| crystal | system | functional | remark | result |
|---|---|---|---|---|
| amorphous HfO2 with 6.7 OH per nm² | reaction [CH3S]* + HfCl4 → Cl* + [CH3S]HfCl3 at a full inhibitor layer of methanethiol (bound by MeSH + OH* → CH3S* + H2O; 3.3 per nm²), less one molecule per cell,, 1.19 nm² cell | r2SCAN+rVV10 | not checked against measurements; from a constrained structure, not a true saddle; one patch of a glass that a learned potential made; the true top may be higher | transition-state energy (relative to the separated reactants) -0.88 eV |
| bare W(110) | reaction [C6H5N]H* + Mo(NtBu)2(NMe2)2 → [C6H5N]Mo(NtBu)2(NMe2)* + HNMe2 (Mo(NtBu)2(NMe2)2 = bis(tert-butylimido)bis(dimethylamido)molybdenum) at a full inhibitor layer of aniline (bound by aniline → C6H6N* + ½ H2; 2.7 per nm²), less one molecule per cell,, 1.48 nm² cell | optB88-vdW//r2SCAN+rVV10 | not checked against measurements | transition-state energy (relative to the separated reactants) -0.50 eV; activation barrier (from the adsorbed state) 0.85 eV; reaction energy (from the separated reactants to the adsorbed products) -0.99 eV; reaction energy (from the separated reactants to the separated products) -1.53 eV |